Computed values

| Formula | Space group | System | Method | Maximum local spin moment [Bohr magnetons] |
|---|---|---|---|---|
| MnNF | Pmn21 | at 8 GPa | PBEsol+U | 2.786 |